Calculated properties

ωB97X-D3(BJ) predicts that gas-phase ligand exchange between CrO2Cl2 and AlI3 to form CrO2ClI and AlClI2 has a d(Cr-Cl) for the reacting bond of reactant 1 of 2.11 Å, a Mayer bond order of the first reactant's reacting chromium–chlorine bond of 1.05, a Hirshfeld stockholder charge of the first reactant's chromium atom of 0.70 e, a R_Al–I (reacting bond in reactant 2) of 2.43 Å, a Mayer bond order of the reacting Al-I bond in the second reactant of 1.29 and a charge on the aluminum centre in the second reactant by Hirshfeld partitioning of 0.35 e.